1. one cadmium atom on an unsupported 1T-PtSe₂ monolayer with two selenium vacancies, one on each side, at the closest possible distance, where it lands, in a periodic sheet of 46 atoms: r²SCAN+rVV10 ε_HOMO relative to E_vac on the atom's side -5.03 eV, LUMO energy referenced to vacuum at the atom-bearing face -4.70 eV